Crystal & Space group & Case & Functional & Density of states within about 0.2 eV of the Fermi level [states/eV per atom] & Spin polarisation near the Fermi level [%] & Largest spin moment on one atom [μB] & Energy relative to the unstrained cell [meV/atom] & Mean in-plane stress, positive in tension [GPa] \\
\hline
SmLaSb$_2$Te$_2$ & P4mm & +1.5% (100) biaxial strain & DFT (PBEsol) & 1.508 & 83.43 & 5.324 & 3.581 & 1.300 \\